r²SCAN+rVV10 predicts that chalcopyrite BeGeAs2(110) surface has a valence band maximum below the vacuum level of 5.26 eV. r²SCAN+rVV10 predicts that rhombohedral Ba3ZnO4(0001) surface (R-3c, #167) has a valence band maximum below the vacuum level of 3.24 eV. DFT-r2SCAN predicts that the (01-12) surface of Mg3SeS2 (P-3m1) has a valence band maximum below the vacuum level of 5.21 eV. r²SCAN+U predicts that rhombohedral NiMnF6(01-12) surface (R-3, #148) has a valence band maximum below the vacuum level of 9.58 eV.